| Compound | Symmetry | Theory | Result |
|---|---|---|---|
| PbCuCmSe3 | Cmcm | r2SCAN+rVV10 | density of states effective mass for electrons 2.5 m_0; effective conduction band density of states (300 K) 1e+20 cm^-3; ΔE to next CB (same spin) 0.05 eV; effective mass of a hole (m*_h) 1.6 m_0; m_dh* 4.4 m_0; effective DOS N_v (T = 300 K) 2.3e+20 cm^-3 |
| vanadium(III) oxyfluoride | Pmn2_1 | r2SCAN+U | density of states effective mass for electrons 3.9 m_0; effective conduction band density of states (300 K) 1.9e+20 cm^-3; ΔE to next CB (same spin) 0.00 eV; separation between the spin-up and spin-down conduction band minima 1.46 eV; effective mass of a hole (m*_h) 2.1 m_0; m_dh* 1.4 m_0 |
| NiCs3Cl7 | P4/mbm | r2SCAN+U+rVV10 | density of states effective mass for electrons 14 m_0; effective conduction band density of states (300 K) 1.3e+21 cm^-3; splitting between the lowest and second-lowest conduction bands 0.00 eV; effective mass of a hole (m*_h) 3.8 m_0; m_dh* 16 m_0; effective DOS N_v (T = 300 K) 1.7e+21 cm^-3 |
| BaMn2V2O8 | I41/acd | r2SCAN+U | density of states effective mass for electrons 14 m_0; effective conduction band density of states (300 K) 1.3e+21 cm^-3; ΔE to next CB (same spin) 0.00 eV; effective mass of a hole (m*_h) 11 m_0; m_dh* 9.4 m_0; effective DOS N_v (T = 300 K) 7.3e+20 cm^-3 |
| RbTlC2O6 | C2/c | r2SCAN meta-GGA | density of states effective mass for electrons 0.87 m_0; effective conduction band density of states (300 K) 2e+19 cm^-3; splitting between the lowest and second-lowest conduction bands 0.13 eV; effective mass of a hole (m*_h) 2.7 m_0; m_dh* 5.9 m_0; effective DOS N_v (T = 300 K) 3.6e+20 cm^-3 |
| CoMg3Cl8 | R-3m | r2SCAN+U+rVV10 | density of states effective mass for electrons 18 m_0; effective conduction band density of states (300 K) 1.9e+21 cm^-3; ΔE to next CB (same spin) 0.57 eV; effective mass of a hole (m*_h) 2.2 m_0; m_dh* 3.2 m_0; effective DOS N_v (T = 300 K) 1.4e+20 cm^-3 |
| InTa(PO4)2(SO4) | Cc | r2SCAN meta-GGA | density of states effective mass for electrons 4.8 m_0; effective conduction band density of states (300 K) 2.6e+20 cm^-3; splitting between the lowest and second-lowest conduction bands 0.09 eV; effective mass of a hole (m*_h) 24 m_0; m_dh* 19 m_0; effective DOS N_v (T = 300 K) 2e+21 cm^-3 |
| ordered BeGeAs0.5P1.5 | C2 | r2SCAN meta-GGA | density of states effective mass for electrons 0.61 m_0; effective conduction band density of states (300 K) 1.2e+19 cm^-3; splitting between the lowest and second-lowest conduction bands 0.03 eV; effective mass of a hole (m*_h) 0.36 m_0; m_dh* 0.64 m_0; effective DOS N_v (T = 300 K) 1.3e+19 cm^-3 |
| C8H10MnN4O6 | P21/c | r2SCAN+rVV10 | density of states effective mass for electrons 7.0 m_0; effective conduction band density of states (300 K) 4.6e+20 cm^-3; ΔE to next CB (same spin) 0.00 eV; effective mass of a hole (m*_h) 14 m_0; m_dh* 10 m_0; effective DOS N_v (T = 300 K) 8.1e+20 cm^-3 |
| GaLiK2Sb2 | Ibam | r2SCAN+rVV10 | density of states effective mass for electrons 1.1 m_0; effective conduction band density of states (300 K) 2.7e+19 cm^-3; splitting between the lowest and second-lowest conduction bands 1.30 eV; effective mass of a hole (m*_h) 0.69 m_0; m_dh* 1.6 m_0; effective DOS N_v (T = 300 K) 5.1e+19 cm^-3 |
| Co4Y2Ba6O15 | P2/c | r2SCAN+U | density of states effective mass for electrons 12 m_0; effective conduction band density of states (300 K) 1e+21 cm^-3; ΔE to next CB (same spin) 0.00 eV; m_dh* 18 m_0; effective DOS N_v (T = 300 K) 1.9e+21 cm^-3; splitting between the top valence band and the next same-spin band 0.00 eV |
| Cs2NiIrO6 | P-3m1 | r2SCAN+U | density of states effective mass for electrons 17 m_0; effective conduction band density of states (300 K) 1.7e+21 cm^-3; ΔE to next CB (same spin) 0.00 eV; effective mass of a hole (m*_h) 6.9 m_0; m_dh* 8.1 m_0; effective DOS N_v (T = 300 K) 5.7e+20 cm^-3 |